Q: What does r²SCAN+rVV10 shifted to the HSE06 gap give for Cs₂InAs [Amm2]?
A: The calculated onset above band gap is 0.00 eV, the onset of direct absorption at 10 per μm is 1.47 eV, the direct absorption at 589 nm is 15 per μm and the efficiency of an ideal solar cell 0.5 μm thick by direct absorption is 21.9 %.

Q: What does r²SCAN give for Ba₆Ge₂O [P2₁/c]?
A: The electrons per atom (filled shells, O 2p) is 5.3 and the band centre from the valence band top (filled shells, O 2p) is -4.00 eV.

Task: estimate the HSE06 result for Zn₂(O₂)F₄ [C2/m].
Answer: calculated least direct gap 4.77 eV

Task: estimate the r²SCAN result for the 57Fe Mössbauer spectrum of HfFeCoSi2 [I-4m2].
Answer: isomer shift against α-iron (Fe) 0.07 mm/s, quadrupole splitting (Fe) 0.11 mm/s, field gradient Vzz (Fe) 0.68 ×10²¹ V/m² and field gradient's asymmetry (Fe) 0.00

Task: estimate the r²SCAN result for the 237Np Mössbauer spectrum of NaNpP2O7 [C2].
Answer: isomer shift against NpAl2 (Np) 33 mm/s

Task: estimate the r²SCAN result for Zr3AsP2 [P63/mmc].
Answer: mean Bader basin volume (Zr) 13.9 Å³, mean Bader basin volume (As) 26.3 Å³ and mean Bader basin volume (P) 23.6 Å³

Task: estimate the r²SCAN+rVV10 result for AuSn₆Se₃S₂ [C2/m].
Answer: calculated band gap 0.00 eV

Q: What does r²SCAN give for RhCu₂Zn₄ [Cmmm]?
A: The energy of formation is -0.18 eV/atom.

Task: estimate the r²SCAN+U result for Ba2Cu2VF12 [P-1].
Answer: calculated band gap 0.95 eV

Q: What does r²SCAN give for ordered Mg₀.₅Hg₀.₅S [P4̄m2]?
A: The mean electron mass is 0.20 m_e.

Q: What does r²SCAN+rVV10 give for C15H12N2OS [P-1]?
A: The energy above hull is 209 meV/atom, the cohesive energy is 5.18 eV/atom and the density is 1.50 g/cm³.

Task: estimate the r²SCAN+rVV10 result for Rb₃Pr₂PmS₆ [C2/m].
Answer: mean Bader charge (Rb) 0.80 e, mean Bader charge (Pr) 1.97 e, mean Bader charge (Pm) 1.96 e and mean Bader charge (S) -1.38 e

Q: What does r²SCAN give for NaErWMoO₈ [I4̄]?
A: The electrons per atom (filled shells, O 2p) is 4.8 and the band centre from the valence band top (filled shells, O 2p) is -2.18 eV.

Task: estimate the r²SCAN shifted to the HSE06 gap result for CsRb2VO4 [Pmn21].
Answer: onset of direct absorption at 1 per μm 5.26 eV, calculated onset above band gap 0.28 eV, onset of direct absorption at 10 per μm 5.39 eV, direct absorption at 589 nm 0.00 per μm and efficiency of an ideal solar cell 0.5 μm thick by direct absorption 0.0 %

Task: estimate the r²SCAN result for Nb₃AlC₂ [P6₃/mmc].
Answer: electrons per atom (filled shells, Nb 4d) 4.1, band centre from the Fermi level (filled shells, Nb 4d) -3.58 eV, electrons per atom (filled shells, Al 3p) 2.1, band centre from the Fermi level (filled shells, Al 3p) -3.06 eV, electrons per atom (filled shells, C 2p) 3.2 and band centre from the Fermi level (filled shells, C 2p) -4.61 eV

Q: What does r²SCAN give for Sr₂Au₄GeSi₃ [P4̄m2]?
A: The states at the Fermi level is 0.35 per eV per atom.

Q: What does r²SCAN give for Y₃Ru₄Si₁₂ [Cmce]?
A: The resistivity times mean free path along worst axis is 53.1 ×10⁻¹⁶ Ω m².

Q: What does r²SCAN+rVV10 give for KTl₂InCl₆ [R3̄]?
A: The mean electron mass is 2.60 m_e.

Task: estimate the r²SCAN+rVV10 result for antimony-121 Mössbauer spectra of Nd₃Au₃Sb₄ [I4̄3d].
Answer: isomer shift against InSb (Sb) 0.46 mm/s, quadrupole coupling (Sb) 10.09 mm/s, field gradient Vzz (Sb) -23.0 ×10²¹ V/m² and field gradient's asymmetry (Sb) 0.00

Task: estimate the r²SCAN+U result for ZnMn2(PO4)2·H2O [P21/c].
Answer: mean Bader charge (Zn) 1.40 e, mean Bader charge (Mn) 1.61 e, mean Bader charge (H) 0.64 e, mean Bader charge (P) 3.87 e and mean Bader charge (O) -1.52 e

Q: What does r²SCAN give for Lu2Cu(SO4)2(TeO3)2 [P-1]?
A: The nearest neighbours (S–O) is 1.46 Å, the nearest neighbours (Te–O) is 1.88 Å, the nearest neighbours (Cu–O) is 1.95 Å and the nearest neighbours (Lu–O) is 2.21 Å.

Task: estimate the r²SCAN result for Ir₃Zn₂Ga₂ [R3̄m].
Answer: states at the Fermi level per eV per atom of its element (Ir 5d) 0.59, states at the Fermi level per eV per atom of its element (Zn 3d) 0.021, states at the Fermi level per eV per atom of its element (Ga 4s) 0.041 and states at the Fermi level per eV per atom of its element (Ga 4p) 0.22

Q: What does r²SCAN+U give for NiSnTaO₆ [P4₂nm]?
A: The net moment is 0.11 μB/atom.

Task: estimate the r²SCAN result for Ca₂ZnPN [P2₁/m].
Answer: bulk modulus 70 GPa